{"formula": "GaCl2(H2O)-AsH2 GaAs cluster at the second transition state of aqueous H2O2 oxidation of its Ga-As bond", "case": "3 further explicit waters, etchant at 1 mol/L, multistep oxidation; at this point: Ga-As breaks", "xc": "ωB97M-V/SMD//B3LYP-D4", "Ga(central)–As(leaving) Wiberg index": 0.28}